Computed values

Within PBEsol, monoclinic ordered Ge$_{0.8}$Si$_{0.2}$ [C2/m] is found to have a minimum pair distance r$_{min}$ (H atoms omitted) of 2.358 Å.

monoclinic ordered Ge$_{0.4}$Si$_{0.6}$ [C2/m] was studied in PBE, where its minimum pair distance r$_{min}$ (H atoms omitted) equals 2.374 Å.